| formula | space group | system | functional | remark | result |
|---|---|---|---|---|---|
| La2Ni4GeSi3 | P-4m2 | neutral La-on-Ni antisite (site 2 of 3), 30-atom cell | DFT (r2SCAN) | - | average displacement of first-nearest-neighbor atoms away from the defect site 0.396 Å; maximum atomic displacement in the host lattice 0.407 Å |
| Ca₄Mg₃H₁₄ | P6̄2m | neutral Ca-on-Mg antisite defect, 63-atom supercell, elemental reference states | hybrid DFT (HSE06) | doubtful: it includes the strain energy of another functional's geometry | formation energy -0.16 eV |
| NbCo₅ (1 0 0) | Cmmm | thickness t = 3.6 Å | DFT (r2SCAN) | - | average distance from each atom to its closest neighbor 2.412 Å; film thickness t from the outermost nuclear positions 2.288 Å; shortest interatomic contact 2.339 Å |
| Zr₂RuGa₃ | P6₃/mmc | - | PET-OMat-S (machine-learned potential) | - | single-crystal elastic constant C44 94.99 GPa; Hill-averaged Poisson ratio 0.265; longitudinal sound speed in the polycrystalline material 5.398 km/s; polycrystalline transverse sound velocity 3.053 km/s; θ_D from the mean sound velocity 393.4 K |
| Hf4ZrS5Se5 | P3m1 | I substituting for S (site 2 of 5), 1 in 15 | DFT (LDA) | doubtful: it includes the strain energy of another functional's geometry | ΔE_sub 0.56 eV |
| GdCuO₃ (1 0 0) | Pnma | thickness t = 6.2 Å | hybrid DFT (HSE06) | - | calculated band gap 1.52 eV |
| Rb₂LaOsO₆ | Fm3̄m | - | DFT (PBEsol) | - | lowest optical-branch frequency at the BZ center (negative for an imaginary mode) 96.35 1/cm |
| Mg₆CuGaO₈ | P4/mmm | - | SG4 | - | density of states within about 0.4 eV of the Fermi energy 0.048 states/eV per atom |